crystal, case, method, remark, result
amorphous In-Ga-Zn oxide (In:Ga:Zn = 4:1:1), "O atom (bonded to 5 In; 3.00 Å from the defect) at an O vacancy (charge 0; the missing O was bonded to 3 In and 2 Zn; nearest metals In at 1.5 Å, In at 2.3 Å, In at 2.4 Å, Zn at 2.4 Å and Zn at 2.5 Å)", LAK on r2SCAN geometries, such values missed their lab check; a learned potential made the glass, ¹⁷O NMR quadrupolar coupling parameter C_Q 0.87 MHz
amorphous In-Ga-Zn-O (In:Ga:Zn = 2:3:1), "O atom (bonded to 3 In; 2.80 Å from the defect) at interstitial H (charge -1; as H on metal; nearest metals Ga at 1.6 Å, In at 2.0 Å, Zn at 3.0 Å, Ga at 3.1 Å and In at 3.5 Å)", LAK on r2SCAN geometries, such values missed their lab check; a learned potential made the glass; usually not the lowest form at this charge; includes a lasting rearrangement of the glass, ¹⁷O NMR quadrupolar coupling parameter C_Q 4.09 MHz
amorphous GaZnO_x (Ga/Zn = 5/1), "O atom (bonded to 2 Ga and 1 Zn; 3.31 Å from the defect) at an O vacancy (charge 0; the missing O was bonded to 3 Ga; nearest metals Ga at 1.5 Å, Ga at 1.5 Å, Ga at 2.4 Å, Ga at 2.9 Å and Ga at 3.3 Å)", HSE06 on r2SCAN geometries, such values missed their lab check; a learned potential made the glass, ¹⁷O NMR quadrupolar coupling parameter C_Q 4.80 MHz
amorphous In-Ga-Zn oxide (In:Ga:Zn = 5:1:6), "O atom (bonded to 2 In and 2 Zn; 2.88 Å from the defect) at an O vacancy with one H 2.6 Å away (charge -1; as H on metal; the missing O was bonded to 2 In and 2 Zn; the metals nearest to the vacant site are In at 1.6 Å, In at 1.9 Å, Zn at 2.6 Å, Zn at 2.7 Å and Zn at 2.9 Å)", LAK on r2SCAN geometries, "such values missed their lab check; a learned potential made the glass; it may ionize in a larger cell; metals trap two of the electrons, and in HSE06 such forms are almost never as stable as charge +1", ¹⁷O NMR quadrupolar coupling parameter C_Q 1.50 MHz
amorphous GaZnO_x (Ga/Zn = 1/5), "O atom (neighbours Zn at 1.92 Å (which has 4 O), Zn at 1.94 Å (4 O), Zn at 1.98 Å (4 O); 2.41 Å from the defect) at interstitial H (charge -1; as H on metal; nearest metals Zn at 1.7 Å, Zn at 1.7 Å, Zn at 2.2 Å, Zn at 2.8 Å and Zn at 3.4 Å)", LAK on r2SCAN geometries, such values missed their lab check; a learned potential made the glass; usually not the lowest form at this charge, ¹⁷O NMR quadrupolar coupling parameter C_Q -2.88 MHz; quadrupolar asymmetry 0.25
amorphous In-Ga-Zn oxide (In:Ga:Zn = 1:3:2), "O atom (bonded to 1 In and 3 Ga; to 1 In and 2 Ga without the defect; 3.40 Å from the defect) at an O vacancy (charge 0; the missing O was bonded to 3 Ga; nearest metals Ga at 1.6 Å, Ga at 2.5 Å, Zn at 2.6 Å, Ga at 2.6 Å and Ga at 3.3 Å)", HSE06 on r2SCAN geometries, such values missed their lab check; a learned potential made the glass, ¹⁷O NMR quadrupolar coupling parameter C_Q 2.37 MHz
amorphous InGaZnO4 (cooled at 3 K/ps), "O atom (bonded to 2 In and 1 Zn; to 2 In and 2 Zn without the defect; 3.69 Å from the defect) at an O vacancy with one H 3.6 Å away (charge -1; as H on metal; the missing O was bonded to 2 In and 1 Zn; the metals nearest to the vacant site are Zn at 1.4 Å, Ga at 1.5 Å, In at 2.4 Å, Zn at 2.9 Å and Zn at 3.5 Å)", HSE06 on r2SCAN geometries, "such values missed their lab check; a learned potential made the glass; metals trap two of the electrons, and in HSE06 such forms are almost never as stable as charge +1; the sign means little, as η is near 1", ¹⁷O NMR quadrupolar coupling parameter C_Q -3.31 MHz
amorphous InGaO_x (In/Ga = 2/1), "O atom (bonded to 3 In and 1 Ga; 2.36 Å from the defect) at an O vacancy holding two H (charge +2; as one H on metal and a hydroxyl; the missing O was bonded to 2 In and 1 Ga; nearest metals Ga at 1.9 Å, In at 2.2 Å, In at 2.2 Å, In at 3.4 Å and In at 3.7 Å)", LAK on r2SCAN geometries, such values missed their lab check; a learned potential made the glass, ¹⁷O NMR quadrupolar coupling parameter C_Q 2.05 MHz